## NiV [Cmmm, no. 65]
PBEsol results
density of states within about 0.4 eV of the Fermi level: 1.252 states/eV per atom